compound, space group, functional, ρ_0λ within the basal plane [10⁻¹⁶ Ω m²], out-of-plane (c-axis) ρλ product [10⁻¹⁶ Ω m²], Hill-averaged Poisson ratio, polycrystalline P-wave velocity [km s⁻¹], "speed of sound (shear waves, polycrystal) [km s⁻¹]", Debye temperature from elastic constants [K]
BaSrPtZn, R3m, GGA-PBEsol, 37.00, 40.16, 0.331, 2.421, 1.217, 125.8